First-principles data

Within detailed balance with unit sticking on rev-vdW-DF2, Co/Si-terminated CoSi(100) with adsorbed SiH₃N(CH₃)₂ (remark: this method missed its lab check on binding energies; some starts fell apart, so it may be short-lived) is found to have a log10 of the desorption rate constant in s⁻¹ (200 °C) of -2.8, a log10 of the desorption rate constant in s⁻¹ (300 °C) of 0.9 and a log10 of the desorption rate constant in s⁻¹ (400 °C) of 3.4.